formula; system; method; remark; result
amorphous Al2O3 film surface with an areal OH density of 7.2/nm²; "reaction O-H* + MoCl5 → O-MoCl4* + HCl at a full inhibitor layer of butyl(dimethylamino)dimethylsilane (bound by SiMe2(nBu)(NMe2) + H* → SiC6H15* + C2H7N; 2.7 per nm²), surface cell area 1.11 nm², p = 10 Pa"; transition-state theory on rev-vdW-DF2//r2SCAN+rVV10; "not checked against measurements; a higher saddle may lie on the way; from a constrained structure, not a true saddle; one patch of a glass that a learned potential made; the slab has a lower form; with estimated vibrations"; decadic logarithm of the rate coefficient in s⁻¹ for reaction out of the adsorbed state at 400 °C -13.1
amorphous HfO2 film surface with an areal OH density of 6.7/nm²; "reaction [C4H9S]* + Hf(NMe2)4 → NMe2* + [C4H9S]Hf(NMe2)3 (Hf(NMe2)4 = tetrakis(dimethylamido)hafnium) at a full inhibitor layer of butanethiol (bound by BuSH + OH* → C4H9S* + H2O; 3.3 per nm²), surface cell area 1.19 nm², p = 10 Pa"; transition-state theory on rev-vdW-DF2//r2SCAN+rVV10; "not checked against measurements; from a constrained structure, not a true saddle; one patch of a glass that a learned potential made; with estimated vibrations"; decadic logarithm of the rate coefficient in s⁻¹ for reaction out of the adsorbed state at 250 °C -4.2
amorphous SiO2 with 4.1 OH per nm²; "reaction O-H* + HfCpCl3 → O-HfCl3* + CpH (HfCpCl3 = trichloro(cyclopentadienyl)hafnium) at a full inhibitor layer of acetic acid (bound by AcOH + OH* → C2H3O2* + H2O; 3.4 per nm²), 1.45 nm² cell, gas at 10 Pa"; transition-state theory on ωB97M-V//r2SCAN+rVV10; "not checked against measurements; one patch of a glass that a learned potential made; the slab has a lower form; with estimated vibrations"; decadic logarithm of the rate coefficient in s⁻¹ for reaction out of the adsorbed state at 250 °C -12.0
NH2/NH-terminated amorphous Si3N4 (4.3 NH2/nm², 4.3 NH/nm²); "reaction Ru(chd)(CO)3 → Ru(chd)(CO)2* + CO (Ru(chd)(CO)3 = tricarbonyl(1,3-cyclohexadiene)ruthenium) at a full inhibitor layer of acetylacetone (enol) (bound by Hacac + NH2* → C5H7O2* + NH3; 3.4 per nm²), less one molecule per cell,, surface cell area 1.16 nm², p = 10 Pa"; transition-state theory on HSE06-D3(BJ)//r2SCAN+rVV10; "not checked against measurements; a lower path may exist; from a constrained structure, not a true saddle; its edge-sharing tetrahedra may be unusually reactive; one patch of a glass that a learned potential made; the slab has a lower form; with estimated vibrations"; decadic logarithm of the rate coefficient in s⁻¹ for reaction out of the adsorbed state at 250 °C -10.7
m-ZrO2(-111) hydroxylated with 4.5 bridging OH nm⁻²; "reaction Ru(tmm)(CO)3 → Ru(tmm)(CO)2* + CO (Ru(tmm)(CO)3 = tricarbonyl(trimethylenemethane)ruthenium) at a full inhibitor layer of aniline (bound by aniline + OH* → C6H6N* + H2O; 2.3 per nm²), surface cell area 1.33 nm², p = 10 Pa"; transition-state theory on HSE06-D3(BJ)//r2SCAN+rVV10; "not checked against measurements; with estimated vibrations"; decadic logarithm of the rate coefficient in s⁻¹ for reaction out of the adsorbed state at 250 °C -9.1
clean tungsten (110) surface; "reaction [C2H3O2]* + Hf(NMe2)4 → NMe2* + [C2H3O2]Hf(NMe2)3* (Hf(NMe2)4 = tetrakis(dimethylamido)hafnium) at a full inhibitor layer of acetic acid (bound by AcOH → C2H3O2* + ½ H2; 7.4 per nm²), surface cell area 1.48 nm², p = 10 Pa"; transition-state theory on optB88-vdW//r2SCAN+rVV10; "not checked against measurements; from a constrained structure, not a true saddle; with estimated vibrations"; decadic logarithm of the rate coefficient in s⁻¹ for reaction out of the adsorbed state at 250 °C -63.4
clean (100) surface of TiN; "reaction [C6H18NSi2]* + Ru(EtCp)2 → EtCp* + [C6H18NSi2]Ru(EtCp)* (Ru(EtCp)2 = bis(ethylcyclopentadienyl)ruthenium) at a full inhibitor layer of hexamethyldisilazane (bound by SiMe3(NHSiMe3) → Si2C6H18N* + ½ H2; 1.7 per nm²), less one molecule per cell,, surface cell area 1.78 nm², p = 10 Pa"; transition-state theory on rev-vdW-DF2//r2SCAN+rVV10; "not checked against measurements; from a constrained structure, not a true saddle; its electronic state is in doubt; with estimated vibrations"; decadic logarithm of the rate coefficient in s⁻¹ for reaction out of the adsorbed state at 250 °C -18.8
bare Ru(0001); "reaction [C5H14NSi]* + HfCpCl3 → Cl* + [C5H14NSi]Hf(C5H5)Cl2* (HfCpCl3 = trichloro(cyclopentadienyl)hafnium) at a full inhibitor layer of (dimethylamino)trimethylsilane (bound by SiMe3(NMe2) → SiC5H14N* + ½ H2; 1.9 per nm²), 1.57 nm² cell, gas at 10 Pa"; transition-state theory on rev-vdW-DF2//r2SCAN+rVV10; "not checked against measurements; an unconfirmed saddle; with estimated vibrations"; decadic logarithm of the rate coefficient in s⁻¹ for reaction out of the adsorbed state at 250 °C 0.1
Cu2O(100) with bridging OH at an areal density of 5.6/nm², standing in for copper's native oxide; reaction O-H* + MoO2Br2 → O-MoOBr2(OH)*, surface cell area 1.43 nm², p = 10 Pa; transition-state theory on HSE06-D3(BJ)//r2SCAN+rVV10; "r2SCAN+rVV10 missed its lab check on sticking probabilities; an electron probably moves on adsorption; with estimated vibrations"; decadic logarithm of the rate coefficient in s⁻¹ for reaction out of the adsorbed state at 250 °C 0.7
amorphous Ta2O5 film surface with an areal OH density of 4.7/nm²; reaction Ru(acac)2(CO)2 → Ru(acac)(CO)2* + acac* (Ru(acac)2(CO)2 = bis(acetylacetonato)dicarbonylruthenium), surface cell area 1.27 nm², p = 10 Pa; transition-state theory on optB88-vdW//r2SCAN+rVV10; "r2SCAN+rVV10 missed its lab check on sticking probabilities; crowded by its periodic images; from a constrained structure, not a true saddle; one patch of a glass that a learned potential made; the slab has a lower form; with estimated vibrations"; decadic logarithm of the rate coefficient in s⁻¹ for reaction out of the adsorbed state at 250 °C -6.1
bare Cu(111); "reaction Hf(NMe2)4 → Hf(NMe2)3* + NMe2* (Hf(NMe2)4 = tetrakis(dimethylamido)hafnium) at a full inhibitor layer of pyridine (bound by pyridine → C5H4N* + ½ H2; 4.7 per nm²), less one molecule per cell,, 1.48 nm² cell, gas at 10 Pa"; transition-state theory on rev-vdW-DF2//r2SCAN+rVV10; "not checked against measurements; from a constrained structure, not a true saddle; the inhibitors move aside, over an unknown barrier; with estimated vibrations"; decadic logarithm of the rate coefficient in s⁻¹ for reaction out of the adsorbed state at 250 °C -18.4
amorphous TiO2 with 4.1 OH per nm², carrying the product of O-H* + Ru(PhEt)(Et-chd) → O-Ru(PhEt)(Et-chd·H)*; reaction Ru(PhEt)(Et-chd·H)* + H2 → RuH(PhEt)(Et-chd·H)* + H* (with that H on an atom that held the fragment), 1.46 nm² cell, gas at 10 Pa; transition-state theory on rev-vdW-DF2//r2SCAN+rVV10; "not checked against measurements; a lower path may exist; one patch of a glass that a learned potential made; the precursor's own reaction is doubtful; with estimated vibrations"; decadic logarithm of the rate coefficient in s⁻¹ for reaction out of the adsorbed state at 250 °C -0.5